- GaSbP$_{2}$ [P$\bar{4}$m2]: HSE03 calculated band-gap energy 0.00 eV
- Cu$_{4}$PbP$_{10}$ [R3m]: PBE+D3 calculated band-gap energy 0.43 eV
- AlBN$_{2}$ [P$\bar{4}$m2], under biaxial strain of -3.6% in the (001) plane, other dimensions fixed: HSE06@PBE calculated band-gap energy 4.57 eV
- ZnTe [F-43m]: GW (G₀W₀@PBE) calculated band-gap energy 1.95 eV [measured: band gap = 2.2 eV (sphalerite)]
- h-BN [P6$_{3}$/mmc]: WC calculated band-gap energy 3.43 eV [measured: band gap = 5.9 eV (hexagonal, direct)]
- WMo3N4 [Pmm2]: LAK calculated band-gap energy 0.00 eV
- TiPdGe$_{2}$ [Pmn2$_{1}$], +1.12% [001]/[100] shear strain: PBEsol calculated band-gap energy 0.00 eV
- YbH2 [Pnma], -1% uniaxial strain along [100]: HSE06 (remark: 4f levels left out) calculated band-gap energy 3.69 eV
- NaCuH$_{2}$S$_{2}$ [Pccm], -1% equibiaxial strain in (010): PBE+D3 calculated band-gap energy 1.64 eV
- TaO$_{2}$F [P4/mmm], -1.5% strain applied along the [110] axis: GW (G₀W₀@PBE) calculated band-gap energy 2.92 eV [measured: unstrained TaO2F (Pm-3m): optical gap = 4.1 eV (powder, diffuse reflectance)]
- Al$_{2}$AsSb [P$\bar{4}$m2], -1% strain applied along the [100] axis: GW (G₀W₀@PBEsol) calculated band-gap energy 1.23 eV
- Cu$_{2}$MgHfSe$_{4}$ [P$\bar{3}$m1]: r2SCAN calculated band-gap energy 0.00 eV
- GeSi$_{3}$O$_{8}$ [Immm], +1.5% equibiaxial strain in (001): PBEsol calculated band-gap energy 3.49 eV
- CdZnF4, sheet, +3.6% uniaxial strain along a shortest lattice vector, other dimensions held: HSE06@PBE calculated band-gap energy 6.23 eV
- NaHgAs3O6 [R3]: HSE06@PBE calculated band-gap energy 2.79 eV
- ZrGe$_{2}$S$_{2}$O$_{4}$ [P1]: HSE06@PBE calculated band-gap energy 3.66 eV
- WMo$_{3}$S$_{8}$ [Pmm2]: PBE+D3(BJ) calculated band-gap energy 0.78 eV
- CaSrO$_{4}$ [I422]: GW (G₀W₀@PBEsol) calculated band-gap energy 5.14 eV
- rock-salt AgCl [Fm$\bar{3}$m], -1.5% strain applied along the [110] axis: PBEsol calculated band-gap energy 0.68 eV [measured: unstrained AgCl (Fm-3m): band gap = 3.2 eV (298 K)]
- Au$_{3}$CuSn$_{4}$ [P2/m], +3% strain applied along the [001] axis: PBEsol+D3(BJ) calculated band-gap energy 0.00 eV
- AgAlSeS [I2$_{1}$2$_{1}$2$_{1}$]: PBE0 calculated band-gap energy 3.27 eV
- rutile SnO$_{2}$ [P4$_{2}$/mnm]: mBJ calculated band-gap energy 2.85 eV [measured: band gap = 3.6 eV (tetragonal)]
- NaHSeO4 [P21/c]: PBE calculated band-gap energy 3.45 eV
- LaYO3 [P3m1], +2% biaxial strain in the (0001) plane: GW (G₀W₀@PBE) calculated band-gap energy 5.49 eV
- SnBiSbTe$_{4}$, 2D sheet, under an in-plane biaxial strain of +1.5%: HSE06@PBE (remark: doubtful: the step to a band edge, which was taken from another method's bands, may not hold here) calculated band-gap energy 0.88 eV
- LiCrO2 [C2/m]: HSE06 calculated band-gap energy 4.68 eV
- Mg4SSe2Te [Pm]: HSEsol calculated band-gap energy 2.81 eV
- Ti$_{2}$ZnSn [Pmmm], at 4.5 gigapascals: PBEsol calculated band-gap energy 0.00 eV
- MoNiSi$_{2}$ [P2$_{1}$]: PBE calculated band-gap energy 0.00 eV
- CsCl-type RbI, +1% equibiaxial strain in (001): RPBE calculated band-gap energy 3.30 eV [measured: unstrained RbI (rocksalt, Fm-3m): band gap = 6.1 eV]
- D022 TaNi$_{3}$: TPSS calculated band-gap energy 0.00 eV
- TaNbCN [P4/mmm], -2.4% equibiaxial strain in (100): BLYP calculated band-gap energy 0.00 eV